| formula | space group | case | theory | result | lab value |
|---|---|---|---|---|---|
| GeHfSe4 | No. 88 | -1.2% axial strain in the [100] direction | r²SCAN | lowest optical phonon frequency at Γ (imaginary shown as negative) 54.76 cm^-1 | - |
| tetragonal barium metatitanate | No. 99 | under biaxial strain of -2.4% in the (110) plane, other dimensions fixed | SOGGA | lowest optical phonon frequency at Γ (imaginary shown as negative) 48.28 cm^-1; mean electronic dielectric constant ε_∞ 6.698; long-wavelength refractive index n_∞ averaged over polarisation directions 2.588 | unstrained BaTiO3 (P4mm): electronic permittivity = 5.76 (approximate, square of visible refractive index 2.4), refractive index = 2.365 (at 546 nm) |
| B20 ruthenium monosilicide | - | - | PET-MAD-S 1.6 (machine-learned potential) | lowest optical phonon frequency at Γ (imaginary shown as negative) 134.8 cm^-1 | - |
| Eu2FeH6 | No. 225 | - | N12 | lowest optical phonon frequency at Γ (imaginary shown as negative) 112.3 cm^-1 | - |